Calculated properties

Compound  Symmetry  System  Theory  Remark  Result  experiment
ThO2 (thorium oxide)  Fm-3m  -1% biaxial strain in the (001) plane  r²SCAN  -  density 10.12 g/cc; ⟨dNN⟩ 2.415 Å; minimum first-shell distance around Th 2.415 Å; longest Th bond length in the first coordination shell 2.415 Å; out-of-plane strain ε⊥ for the (001) orientation 0.629 %  unstrained ThO2 (face-centred cubic, Fm-3m): density 10 g/cm³
Ca2ScMnBi4  P-4m2  -  GGA-PBEsol  -  calculated band gap 0.00 eV  -
NaCaAlAs2  Pmmm  -  PBE+D4  doubtful: the k-mesh, or the interpolation on it, may be too coarse  D(E) averaged from about 0.2 eV below to about 0.2 eV above EF 0.482 states/eV per atom  -
Y3NbO7  Cmmm  -  HSE06@PBE  -  calculated band gap 4.72 eV  -